DFT results

SrPdPt2O6 (Cmmm) / HSE06 / lowest zone-center optical phonon frequency (negative if imaginary) 115.2 1/cm